Simulation summary

CoCs2FSe2 (#164) was studied in hybrid DFT (HSE06), where its calculated band gap equals 1.8 eV.

A niobium substitutional on titanium (next to 8 Ru) in MoRu3Ti4 (#123) (1/16 substitution) was studied in DFT (r2SCAN), where its substitution energy equals 0.8 eV.

Within r²SCAN+D3(BJ), Cl2Nb3S16Te6W9 (#8) (long dopant–dopant distance) (remark: doubtful: the cells may differ in a second way, such as a distortion that only some of them made, so their differences needn't come from the stated change) is found to have a pair interaction energy E_int (negative values indicate attraction) of -1.052 eV.

A neutral hafnium-on-scandium antisite defect in HfPt6Sc (#123) (32 atoms per supercell, pure elements as reference) was studied in DFT (r2SCAN), where its ΔEf equals -0.1 eV.

MoNb5 (110) (#123) (film 6.9 angstroms in thickness) was studied in MACE-MPA-0 (machine-learned potential), where its surface formation energy equals 2.2 J m⁻².

Within MACE-MPA-0 (machine-learned potential), Ru4Sn6Y (001) (#121) (film 4.9 angstroms in thickness) is found to have a surface formation energy of 1.1 J m⁻².

GeMn2 (001) (#139) (film 12.3 angstroms in thickness) was studied in DFT (r2SCAN) (remark: doubtful), where its E_vac − EF equals 4.3 eV.

Within DFT (PBEsol), neutral oxygen at an interstitial site in Ag5F8In (#82) (28 atoms per supercell, pure elements as reference) is found to have a ΔEf of 1.5 eV.

Cu2HoSi2 (100) (#139) (film 7.8 angstroms in thickness) was studied in DFT (PBEsol), where its surface formation energy equals 1.8 J m⁻².

The (110) surface of Ca2AuBi (Fm-3m) (5.3 Å film) was studied in hybrid DFT (HSE06) (remark: doubtful: it includes the strain energy of another functional's geometry), where its surface formation energy equals 0.6 J m⁻².

Within PET-OMAD-S (machine-learned potential), As2In7P2Sb3 (#160) is found to have a C44 of 19.73 GPa, a Hill-averaged Poisson ratio of 0.300 and an estimated Vickers hardness (empirical correlation) of 3.355 GPa.

A cadmium substitutional on mercury (site 2 of 3) in ordered Mg0.25Hg0.75Te (#160) (doped with 8.33% cadmium) was studied in HISS, where its calculated largest spacing between adjacent energy levels near the Fermi level equals 0.825 eV and its calculated ε(lowest unoccupied) − ε(highest occupied) equals 0.825 eV.

Within DFT (PBEsol), Ir4S3Sb4Se (#146) is found to have a ΔH_mix relative to IrSbSe (P213) and IrSbS (P213) of 9.040 meV atom⁻¹ and a harmonic average of the effective mass of holes over crystal directions of 0.446 mₑ.

Within DFT (r2SCAN), a lead substitutional on aluminum (14-fold site) in Al3Fe4Si (#123) (1/12 substitution) is found to have an electronic density of states near the Fermi level (within about 0.4 eV) of 0.754 states/eV per atom, an electron spin polarization in an energy window around EF of -38.87 %, a net μ_spin per cell of 6.734 Bohr magnetons and a maximum atom-resolved spin moment of 1.061 Bohr magnetons.

TaNi2Al3 (P4/mmm) was studied in PET-OMat-S (machine-learned potential), where its GH equals 75.22 GPa, its Hill Young's modulus EH equals 194.9 GPa, its C11 equals 245.3 GPa, its C12 equals 95.44 GPa, its C13 equals 138.8 GPa and its C33 equals 192.7 GPa.

Within SevenNet-l3i5 (machine-learned potential), NiO3Pt (11-20) (#148) (film 5.1 angstroms in thickness) (remark: not the ground state) is found to have a surface formation energy of 1.3 J m⁻².

Within DFT (PBEsol), As3Fr2 (#69) (remark: doubtful: the gap is so narrow that the bands may be inverted) is found to have a harmonic average of the effective mass of holes over crystal directions of 0.430 mₑ.

Within hybrid DFT (HSE06), ordered GaAs0.4Sb0.6 (100) (#119) (film 8.4 angstroms in thickness) is found to have a calculated band gap of 1.1 eV.

A copper substitutional on tantalum in 1T-tantalum disulfide (1/9 substitution) was studied in hybrid DFT (HSE06) (remark: doubtful: it includes the strain energy of another functional's geometry), where its substitution energy equals 2.8 eV.

Within DFT (PBEsol), a neutral oxygen monovacancy (site 6 of 8) in ordered Mg0.625Zn0.375O (#6) (32 atoms per supercell, pure elements as reference) is found to have a ΔEf of 5.3 eV.

Within HSE12s, Ag2CoSc3 (010) (#65) (film 6.8 angstroms in thickness) (remark: doubtful) is found to have an electronic density of states near the Fermi level (within about 0.2 eV) of 0.598 states/eV per atom.

Within DFT (PBEsol), a neutral arsenic-on-antimony antisite defect (3-fold site) in a sheet of AsS6Sb3 (40-atom supercell) (remark: doubtful) is found to have an ionization potential of 5.5 eV.

A tantalum substitutional on zirconium (8-fold site) in Mn5Si3-type Si3Zr5 (1/20 substitution) was studied in DFT (PBEsol), where its substitution energy equals 0.3 eV.

A neutral gold monovacancy (site 1 of 3) in AsAu4Ge3Sr2 (#115) (30-atom supercell) was studied in hybrid DFT (HSE06), where its electronic density of states near the Fermi level (within about 0.4 eV) equals 0.335 states/eV per atom.